Crystal	Space group	Case	Theory	Remark	Result
NaBaNdSi3O9	P212121	-	r2SCAN	-	distance to the next valence band 0.00 eV
Mg2Cu2AgZn5	P4/mbm	-	r2SCAN	-	formation energy -0.08 eV/atom
Ti2TaMo2	R-3m	-	r2SCAN	-	mean interband ε2 from 800 to 2500 nm 54
CuInSb2Se5	Cmc21	121Sb Mössbauer parameters	r2SCAN+rVV10	-	mean isomer shift against InSb -5.90 mm/s
C15H17NO2	P21	-	r2SCAN+rVV10	-	electrons per atom (filled shells, N 2p) 3.1; band centre from the valence band top (filled shells, N 2p) -5.40 eV
SrAgSbTe3	P21/m	-	r2SCAN+rVV10	-	bulk modulus 37 GPa
Sr4Cu2Zn3	C2/m	-	r2SCAN	-	absorption of a small sphere in water (400 to 700 nm) 36 μm²/μm³; absorption of a small sphere in water (700 to 1350 nm) 5.3 μm²/μm³
FrCuCl6	P-1	-	r2SCAN+rVV10	-	theoretical band gap 0.80 eV
Rb3TbEr2S6	C2/m	-	r2SCAN+rVV10	-	electrons per atom (filled shells, Rb 4p) 6.0; band centre from the valence band top (filled shells, Rb 4p) -10.18 eV; electrons per atom (filled shells, Tb 5d) 1.8; electrons per atom (filled shells, Er 5d) 1.8; electrons per atom (filled shells, S 3p) 4.9; band centre from the valence band top (filled shells, S 3p) -1.47 eV
Y3Rh2Ge3	Cmcm	-	r2SCAN	-	mean interband ε2 from 800 to 2500 nm 27
CeAl2CmO6	Imm2	-	r2SCAN+U	-	formation energy -3.62 eV/atom
MgCdS2	P4/mmm	-	r2SCAN shifted to the HSE06 gap	-	theoretical onset above band gap 1.34 eV; onset of direct absorption at 10 per μm 4.05 eV; direct absorption at 589 nm 0.00 per μm; efficiency of an ideal solar cell 0.5 μm thick by direct absorption 3.9 %
Na3MoF7	Cm	-	r2SCAN+U	-	energy above hull 1 meV/atom; density 3.39 g/cm³
Y2ZrInN	P4/mmm	-	r2SCAN	-	quadrupole coupling size (N) 0.849 MHz; highest NQR line (N) 0.637 MHz
Pd8Au2Te	C2/m	-	r2SCAN	-	mean interband ε2 from 800 to 2500 nm 49
MgFe3O(PO4)3	P21/m	-	r2SCAN+U	-	theoretical band gap 2.29 eV
Si2C3H6Cl4	P-1	-	r2SCAN+rVV10	-	theoretical band gap 5.75 eV
Au4InSb	Cm	-	r2SCAN	-	states at the Fermi level per eV per atom of its element (Au 5d) 0.075; states at the Fermi level per eV per atom of its element (In 5s) 0.13; states at the Fermi level per eV per atom of its element (In 5p) 0.33; states at the Fermi level per eV per atom of its element (Sb 5s) 0.029; states at the Fermi level per eV per atom of its element (Sb 5p) 0.40
Y2Au3Si	Pmm2	-	r2SCAN	-	resistivity times mean free path along worst axis 34.5 ×10⁻¹⁶ Ω m²
CuNiMnS4	Imma	-	r2SCAN	metallic, and in good metals electrons carry most of the heat	bulk over shear modulus 2.35; longitudinal sound speed 5.79 km/s; transverse sound speed 3.02 km/s; mean sound speed 3.37 km/s; Debye temperature 398 K; minimum lattice thermal conductivity 1.0 W/(m K)
Ba3NpHf2O9	P-3m1	-	r2SCAN	-	sizes of spin moments (with spin-orbit coupling, Np) 2.42 μB
NaBiSnS3	P21/m	-	r2SCAN+rVV10	-	quadrupole coupling size (Bi) 42.2 MHz; highest NQR line (Bi) 7.02 MHz; field gradient Vzz (Sn) -14.9 ×10²¹ V/m²; field gradient's asymmetry (Sn) 0.39
Co4IrGa5	P4/mmm	-	r2SCAN	-	log moment slope with log volume 2.54; hydrostatic bulk modulus 194 GPa
NaAcCd2O4	I4/mmm	-	r2SCAN	-	electron effective mass 0.19 m_e